Calculated properties

formula; case; theory; remark; result
conversion of Si3H8* and Br* to SiH3SiH2SiH2* and HBr* on the Si-terminated (210) facet of HfSi (unit cell with b < c < a); -; optB88-vdW//rev-vdW-DF2; "the same calculation in rev-vdW-DF2 missed its lab check; an adsorbate has partly split; close to its periodic image, so may depend on the cell's size; a much lower path may exist; the path's real top is probably higher; only an estimate, as no saddle converged"; ETS − EIS, with the reactants adsorbed separately as the initial state 2.57 eV
surface reaction AlH2* + CuI* → AlH2I* + Cu* on an Al/Cu-terminated η2-CuAl(001) slab in the b < c < a axis setting; -; rev-vdW-DF2; "this method missed its lab check; the saddle is only one stage's, and another may be higher; DFT didn't follow the whole path"; ETS − EIS, with the reactants adsorbed separately as the initial state 0.50 eV
reaction Ir(Cp)* + O* → Ir(cyclo[CCHCHCHCH])* + OH* on Ir(100); -; r²SCAN+rVV10//rev-vdW-DF2; the same calculation in rev-vdW-DF2 missed its lab check; ETS − EIS, with the reactants adsorbed separately as the initial state 1.51 eV
reaction TiCpCl3* + H* → TiCpCl2* + HCl* on Al-terminated Al3Ti(110) precovered with 17.1 H per nm²; surface cell area 1.4 nm²; rev-vdW-DF2; "this method missed its lab check on clean surfaces' barriers; the layer rearranges into a higher form than its reference, and a lower one may exist; the search may have missed a lower arrangement of the layer"; ETS − EIS, with the reactants adsorbed separately as the initial state 2.31 eV
the reaction NH2* + O* → NH* + OH* on Si-terminated ZrSi2(021) (axes c < a < b); -; rev-vdW-DF2; this method missed its lab check; ETS − EIS, with the reactants adsorbed separately as the initial state 0.94 eV
reaction RuCl4* + H* → RuCl3* + HCl* on Ru/Si-terminated CsCl-type RuSi(110) precovered with 12.3 H per nm²; surface cell area 0.97 nm²; optB88-vdW//rev-vdW-DF2; "the same calculation in rev-vdW-DF2 missed its lab check on clean surfaces' barriers; the surface itself rearranges; the layer rearranges into a higher form than its reference, and a lower one may exist"; ETS − EIS, with the reactants adsorbed separately as the initial state 0.78 eV
surface reaction MoO2Br2* + SiI3* → MoO2Br* + SiBrI3* on the Si-terminated (10-11) surface of hexagonal MoSi2; -; RPBE//rev-vdW-DF2; "the surface itself rearranges; an adsorbate has partly split; close to its periodic image, so may depend on the cell's size; further bonds break past the saddle"; ETS − EIS, with the reactants adsorbed separately as the initial state 1.14 eV
reaction Ru(PhEt)(chd)* + O* → Ru(cyclo[CH2CHCHCHCHCH])(PhEt)* + OH* on Ru(10-15) precovered with 5.9 O per nm²; 1.69 nm² cell, PhEt: ethylbenzene, chd: 1,3-cyclohexadiene; RPBE//rev-vdW-DF2; "a bond is so stretched that an adsorbate may be little more than its pieces; the layer rearranges into a higher form than its reference, and a lower one may exist; the barrier may be far too high, as the path may not begin at the reactant's lowest pose; the search may have missed a lower arrangement of the layer; a lower path, on which other bonds change too, may exist; only an estimate, as no saddle converged"; ETS − EIS, with the reactants adsorbed separately as the initial state 1.27 eV
the reaction Rh(acac)(CO)2* + O* → Rh(acac)(CO)* + CO2* on Rh(100); acac: acetylacetonate; optB88-vdW//rev-vdW-DF2; the same calculation in rev-vdW-DF2 missed its lab check; ETS − EIS, with the reactants adsorbed separately as the initial state 1.60 eV
Si3H8* + Cl* → SiH3SiH2SiH2* + HCl* on Si-terminated CoSi2(111) with a Cl precoverage of 9.0 per nm²; surface cell area 1.12 nm²; rev-vdW-DF2; "this method missed its lab check on clean surfaces' barriers; the surface itself rearranges; the layer rearranges into a higher form than its reference, and a lower one may exist; the barrier may be too high, as the path starts above the reactants' lowest state; may include a further rebuilding of the surface; a lower path may have been missed; only an estimate, as no saddle converged"; "ETS − EIS, with the reactants adsorbed separately as the initial state 3.24 eV; Ea of the reverse step, with the products adsorbed apart as the reference 2.65 eV"
SiH4* + I* → SiH3* + HI* on Si-terminated Mo3Si(110) with an I precoverage of 5.9 per nm²; surface cell area 1.35 nm²; optB88-vdW//rev-vdW-DF2; the same calculation in rev-vdW-DF2 missed its lab check on clean surfaces' barriers; ETS − EIS, with the reactants adsorbed separately as the initial state 1.21 eV
Al(CH3)* + H* → Al* + CH4* on the Al-terminated NiAl(100) surface; -; RPBE//rev-vdW-DF2; -; ETS − EIS, with the reactants adsorbed separately as the initial state 1.97 eV
reaction Ti(N(CH3)2)* + H* → Ti* + HN(CH3)2* on Si/Ti-terminated Ti5Si3(0001); -; optB88-vdW//rev-vdW-DF2; "the same calculation in rev-vdW-DF2 missed its lab check; the program warned about an electronic state; the saddle is only one stage's, and another may be higher; DFT didn't follow the whole path"; ETS − EIS, with the reactants adsorbed separately as the initial state 2.01 eV
the reaction Al(CH3CH(CH2)CH3)3Br* + ZrBr3* → Al(CH3CH(CH2)CH3)2Br* + Zr(CH3CH(CH2)CH3)Br3* on Al-terminated D023-ZrAl3(110); -; rev-vdW-DF2; this method missed its lab check; ETS − EIS, with the reactants adsorbed separately as the initial state 0.67 eV
the reaction SiCH3* + H* → CH4* + Si* on Si-terminated Mo5Si3(110); -; optB88-vdW//rev-vdW-DF2; "the same calculation in rev-vdW-DF2 missed its lab check; a lower path, on which other bonds change too, may exist"; ETS − EIS, with the reactants adsorbed separately as the initial state 2.70 eV
the reaction Ni(tmeda)Cl2* + Al(C2H5)2* → Ni(tmeda)Cl* + Al(C2H5)2Cl* on Al-terminated Ni2Al3(10-11); tmeda: tetramethylethylenediamine; optB88-vdW//rev-vdW-DF2; the same calculation in rev-vdW-DF2 missed its lab check; ETS − EIS, with the reactants adsorbed separately as the initial state 0.64 eV
BH3* + Cl* → BH2* + HCl* on Mo(321) (7.2 Cl/nm² precoverage); surface cell area 1.11 nm²; RPBE//rev-vdW-DF2; the layer rearranges into a higher form than its reference, and a lower one may exist; "ETS − EIS, with the reactants adsorbed separately as the initial state 1.95 eV; Ea of the reverse step, with the products adsorbed apart as the reference 0.81 eV"
reaction CuI* + Al* → AlI* + Cu* on Cu(111); -; RPBE//rev-vdW-DF2; "the saddle is only one stage's, and another may be higher; a lower minimum lies just before the saddle; DFT didn't follow the whole path; the top lies below the separated reactants or products"; ETS − EIS, with the reactants adsorbed separately as the initial state -0.42 eV
step in which adsorbed HfI4 and adsorbed H react to give adsorbed HfI3 and adsorbed HI on Hf/N-terminated HfN(100); -; r²SCAN+rVV10//rev-vdW-DF2; "the same calculation in rev-vdW-DF2 missed its lab check; freeing the products takes more than this barrier; a reactant or product has no intact minimum"; ETS − EIS, with the reactants adsorbed separately as the initial state 2.96 eV